With PBEsol, we obtain for TaPtCoZn (space group F4̄3m) (remark: not the ground state) a volume per atom of 14.1 Å^3/atom.

Calculations on Ir₇Ni (space group Fm3̄m) with r²SCAN yield a magnetic moment per atom of 0.32 μB per atom.

With HSEsol, we obtain for infinite-layer YNiO₂ (space group P4/mmm) (remark: doubtful) a magnetic moment per atom of 0.24 μB per atom.

With r²SCAN, we obtain for TiWAl10 (space group P312) (+1.5% biaxial strain in the (0001) plane, other dimensions held) (remark: doubtful) a magnetic moment per atom of 0.10 μB per atom.

Calculations on WZnGa₂ (space group I4̄m2) with r²SCAN yield a theoretical band gap of 0.00 eV.

With rev-vdW-DF2, we obtain for PdPbBr6 (space group R-3m) a volume per atom of 32.4 Å^3/atom.

With HSE06, we obtain for Tl4SeS (space group R-3m) a theoretical band gap of 0.00 eV.

With SevenNet-0 (machine-learned potential), we obtain for strontium hexafluorogermanate (space group R3̄) an arithmetic mean of the Voigt and Reuss shear moduli of 13.27 GPa, an isotropic Young's modulus in the Voigt–Reuss–Hill (VRH) scheme of 26.62 GPa, a C11 of 24.52 GPa, a C12 of -10.53 GPa, a C13 of 8.88 GPa and a C33 of 35.53 GPa.